First-principles data

Formula, Symmetry, measured, Method, Remark, Formation energy [eV per atom]
V3AlC2, P63/mmc, -, DFT (LDA), doubtful: it includes the strain energy of another functional's geometry, -0.59
Ga4AsPSb2, Pm, -, PBE+D3, doubtful: the cell isn't fully relaxed, -0.26
Ba2PbNbO6, P4/mmm, -, MACE-MPA-0 (machine-learned potential), -, -2.48
Sc2GaAlN4, P4/mmm, -, vdW-DF-cx, -, -1.57
HfWCN, P3m1, -, DFT-PBEsol, -, -0.80
ScIn2AlO6, Cm, -, DFT-PBE, -, -2.29
HfZr3O8, C2/c, -, DFT-PBE, -, -3.45
Sc2InAlN4, C2/m, -, DFT-PBE, -, -1.08
HfTiSi2, Cmmm, -, revTPSS, doubtful: it includes the strain energy of another functional's geometry, -0.59
Sr2RuSnO6, C2/m, -, DFT (LDA), doubtful: it includes the strain energy of another functional's geometry, -2.41
HfTaTiN3, Imm2, -, DFT-PBEsol, -, -1.69
Al4P2AsSb, P-42m, -, DFT-PBEsol, -, -0.37
Ag6InAuS4, R-3, -, DFT-PBEsol, -, 0.04
Au3InSb, P2/m, -, DFT-PBE, -, -0.01
theta-Al2Cu, -, formation enthalpy -40.2 kJ/mol (θ), DFT (r2SCAN), -, -0.16
Ba2Sn2Se3Te3, Cm, -, DFT-PBE, -, -0.89